DFT results

trigonal AlScN2 (P3m1, No. 156) | GGA-PBEsol | lowest optical phonon at the zone centre (negative if imaginary): 208.8 cm⁻¹ | mean lattice thermal conductivity at 300 K: 68.65 W/(m K) | lattice thermal conductivity across the c axis at 300 K: 73.48 W/(m K) | lattice thermal conductivity along the c axis at 300 K: 58.99 W/(m K) | mean lattice thermal conductivity at 300 K with a single isotope of each element: 68.68 W/(m K)
trigonal Bi2Mg2Ca (P-3m1, No. 164) | GLLB-SC | calculated smallest direct gap: 1.441 eV